DFT results

the scission by HF(aq) with HCl(aq) of the Si–N bond in the Si(NH$_2$)$_2$(OH)-NHSiH$_3$ cluster model of SiN_x (3 further explicit waters, etchant at 1 mol/L, its parts already together, associative path) was studied in LC-ωPBE-D3(BJ)/SMD//B3LYP-D4 (remark: this method missed its lab check), where its Gibbs energy of the fourth intermediate relative to the separated reactants (adduct, 25 °C) equals -133.2 kJ/mol, its Gibbs energy of the fifth transition state relative to the separated reactants (Si-N breaks, 25 °C) equals -101.6 kJ/mol and its Gibbs energy of the product complex relative to the separated reactants (25 °C) equals -140.5 kJ/mol.
the cleavage of the Si–O bond by aqueous H$_2$PO$_4$⁻ in the SiF$_3$-OSi(OH)$_3$ cluster model of SiO$_2$ (3 further explicit waters, etchant at 1 mol/L, associative path) was studied in ωB97M-V/C-PCM//B3LYP-D4 (remark: this method missed its lab check), where its Gibbs energy of the fourth intermediate relative to the separated reactants (adduct, 25 °C) equals -14.0 kJ/mol, its Gibbs energy of the fifth transition state relative to the separated reactants (Si-O breaks, 25 °C) equals -1.1 kJ/mol and its Gibbs energy of the product complex relative to the separated reactants (25 °C) equals -26.3 kJ/mol.
Si–H bond oxidation in SiHF$_2$-H by aqueous HO$_2$⁻ (3 further explicit waters, etchant at 1 mol/L, multistep oxidation) was studied in PBE0-D3(BJ)/SMD//B3LYP-D4 (remark: this method missed its lab check), where its Gibbs energy of the fourth intermediate relative to the separated reactants (adduct, 25 °C) equals -47.0 kJ/mol, its Gibbs energy of the fifth transition state relative to the separated reactants (H-O forms, Si-H breaks, O-O breaks and H transfer, 25 °C) equals 8.8 kJ/mol and its Gibbs energy of the product complex relative to the separated reactants (25 °C) equals -496.4 kJ/mol.
Within LC-ωPBE-D3(BJ)/SMD//B3LYP-D4, the silicon nitride wet-etch step in which water, aided by H$_3$PO$_4$, cleaves the Si-N bond of the model cluster SiF$_3$-NHSiH$_3$ in aqueous solution (3 further explicit waters, etchant at 1 mol/L, associative path) (remark: this method missed its lab check) is found to have a Gibbs energy of the fourth intermediate relative to the separated reactants (adduct, 25 °C) of -39.8 kJ/mol, a Gibbs energy of the fifth transition state relative to the separated reactants (Si-O breaks, 25 °C) of 4.1 kJ/mol, a Gibbs energy of the fifth intermediate relative to the separated reactants (adduct, 25 °C) of -12.8 kJ/mol and a Gibbs energy of the product complex relative to the separated reactants (25 °C) of -18.9 kJ/mol.
Within ωB97M-V/C-PCM//B3LYP-D4, the aqueous cleavage of the Si-N bond of Si(NH2)2F-NH2 (a cluster model of silicon nitride) by HF with H3O⁺ (3 further explicit waters, etchant at 1 mol/L, its parts already together, associative path) (remark: this method missed its lab check) is found to have a Gibbs energy of the fourth intermediate relative to the separated reactants (adduct, 25 °C) of -119.4 kJ/mol, a Gibbs energy of the third transition state relative to the separated reactants (3 H transfers, 25 °C) of -102.7 kJ/mol, a Gibbs energy of the fifth intermediate relative to the separated reactants (adduct, 25 °C) of -192.0 kJ/mol, a Gibbs energy of the fourth transition state relative to the separated reactants (Si-N breaks, 25 °C) of -138.9 kJ/mol and a Gibbs energy of the product complex relative to the separated reactants (25 °C) of -201.4 kJ/mol.